First-principles data

crystal, space group, method, remark, result
monoclinic AgMgP2O7, "C2, No. 5", DFT-r2SCAN, -, hole effective mass along [010] 8.5 m_e; m*h (22° off [101]) 11 m_e; [10−1] hole mass 43 m_e
orthorhombic La5ScAg6, "Immm, No. 71", DFT-r2SCAN, "metallic, and in good metals electrons carry most of the heat", bulk/shear modulus ratio 3.37; speed of longitudinal sound waves 3.24 km/s; vt 1.50 km/s; average acoustic velocity 1.69 km/s; T_Debye 169 K; minimum lattice contribution to the thermal conductivity 0.39 W/mK